| compound | space group | system | functional | remark | result |
|---|---|---|---|---|---|
| ordered Mg$_{0.75}$Hg$_{0.25}$Se$_{0.5}$Te$_{0.5}$ | Amm2 | - | PET-OMat-S (machine-learned potential) | - | bulk modulus 39 GPa |
| Pb$_{2}$BiNbO$_{6}$ | C2/m | - | MACE-MPA-0 (machine-learned potential) | - | lowest optical phonon at the zone centre (negative if imaginary) -45.09 cm⁻¹ |
| Li$_{5}$PS$_{4}$Cl$_{2}$ | Amm2 | - | PBEsol | - | density 2.030 g/cm³; mean distance to the nearest neighbour 2.218 Å; lattice constant a 7.132 Å; lattice constant b 10.27 Å; lattice constant c 5.916 Å |
| anti-ThCr2Si2-type La$_{2}$BiO$_{2}$ | - | - | LDA | - | density of states within about 0.2 eV of the Fermi level 0.164 states/eV per atom |
| Ga$_{2}$Al$_{3}$B$_{3}$As$_{8}$ | P-6m2 | - | HSE06+D3(BJ) | - | calculated band gap 0.00 eV |
| HfSn$_{4}$Se$_{7}$Te$_{3}$ | P3m1 | - | LDA | doubtful: it includes the strain energy of another functional's geometry | formation energy -0.42 eV/atom |
| ordered ScSe$_{0.2}$Te$_{0.8}$ | R-3m | - | LDA | - | density of states within about 0.2 eV of the Fermi level 0.670 states/eV per atom |
| ordered Cd$_{0.6}$Zn$_{0.4}$Se$_{0.6}$Te$_{0.4}$ | Cm | -0.75% [100] uniaxial strain | r2SCAN | - | energy relative to the unstrained cell 0.355 meV/atom; uniaxial stress, positive in tension -0.445 GPa |